## Fe2O3 in Imm2
r2SCAN+U results
maximum on-site magnetic moment: 3.93 μB
experiment: Fe2O3 (α, R-3c): ordered moment = 4.9 μB (for Fe)

## PtPoO4 in P21/c
r2SCAN+rVV10 results
theoretical energy gap: 1.14 eV